Simulation summary

[RPBE//rev-vdW-DF2] dissociation of adsorbed WF2 into WF* and F* on Si-terminated t-WSi2(112) (tetragonal): Ea from the adsorbed reactant = 0.05 eV
[r2SCAN+rVV10//rev-vdW-DF2] reaction Ru(acac)* → Ru* + acac* on Ru(0001), acac: acetylacetonate (remark: the same calculation in rev-vdW-DF2 missed its lab check): Ea from the adsorbed reactant = 0.49 eV